Simulation summary

clean MgO(100) after replacing O with 2 F at 5.7 nm⁻², recoil ejection of Mg from the surface, kick along the outward normal to the Mg atom, which has 1 Mg-O and 4 Mg-F bonds to the surface and lies 0.16 Å below the highest atom, 1.41 nm² cell at 0 K, one trajectory after a recoil of 13.44 eV by r2SCAN molecular dynamics => restoring force on Mg at 5.29 fs 3.10 eV/Å, restoring force on Mg at 10.91 fs 4.95 eV/Å, restoring force on Mg at 16.14 fs 4.77 eV/Å, restoring force on Mg at 23.41 fs 3.99 eV/Å, restoring force on Mg at 32.16 fs 2.82 eV/Å, restoring force on Mg at 40.87 fs 2.06 eV/Å